DFT results

1. 4H SiC (11-20)/Cm AlGa3N4 (010) [wurtzite (11-20)] heterojunction: r²SCAN+rVV10 with HSE06 band edges hole barrier from SiC into AlGa3N4 1.13 eV, electron barrier from AlGa3N4 into SiC 0.541 eV
2. Pca2_1 HfO2 (100)/Fm-3m BaS (100) heterojunction: r²SCAN+rVV10 with HSE06 band edges hole barrier from HfO2 into BaS -2.05 eV, electron barrier from BaS into HfO2 0.921 eV
3. Pnma PbCl2 (100)/Pmn2_1 Te2SO7 (010) heterojunction: r²SCAN+rVV10 with HSE06 band edges hole barrier from PbCl2 into Te2SO7 1.29 eV, electron barrier from Te2SO7 into PbCl2 0.722 eV
4. Fm-3m MgO (100)/P-3m1 CaMg2As2 (10-11) heterojunction: r²SCAN+rVV10 with HSE06 band edges hole barrier from MgO into CaMg2As2 -3.16 eV, electron barrier from CaMg2As2 into MgO 1.69 eV
5. R-3 Y6WO12 (10-11)/P6_3/mmc BN (0001) heterojunction: r²SCAN+rVV10 with HSE06 band edges hole barrier from Y6WO12 into BN -0.237 eV, electron barrier from BN into Y6WO12 -1.34 eV
6. Fm-3m LiBr (100)/Amm2 BaTiO3 (100) heterojunction: r²SCAN+rVV10 with HSE06 band edges hole barrier from LiBr into BaTiO3 1.70 eV, electron barrier from BaTiO3 into LiBr 4.31 eV
7. P-3m1 MgCl2 (0001)/I-42d CuBSe2 (101) heterojunction, coincidence cell 2: r²SCAN+rVV10 with HSE06 band edges hole barrier from MgCl2 into CuBSe2 -3.80 eV, electron barrier from CuBSe2 into MgCl2 0.855 eV
8. C2/m Ga2O3(100) on P42/mnm SnO2(101): r²SCAN+rVV10 with HSE06 band edges hole barrier from Ga2O3 into SnO2 0.0917 eV, electron barrier from SnO2 into Ga2O3 1.41 eV